First-principles data

We ran r2SCAN on a W dopant on a vanadium site in Rb2AgVSe4 (Fddd) (1/4 substitution) and found that its total spin moment per cell is 1 μB and its largest on-site spin moment is 1.019 μB.
We ran GAM on a Si dopant on an Al site in Pb2AlTaO6 (R-3) (1/4 substitution) (remark: doubtful: the moment doesn't fit the electron count, so bands are partly filled on this k-mesh) and found that its total spin moment per cell is 0.777 μB and its largest on-site spin moment is 0.157 μB.
When a Sb dopant on a Ge site in GeS2 (I-42d) (1/16 substitution) is calculated with r2SCAN, the total spin moment per cell is 1 μB and the largest on-site spin moment is 0.126 μB.
When a vanadium dopant on a Si site (site 1 of 2) in two-layer pseudowollastonite (CaSiO3) (C2/c) (1/6 substitution) is calculated with r2SCAN, the total spin moment per cell is 1 μB and the largest on-site spin moment is 0.772 μB.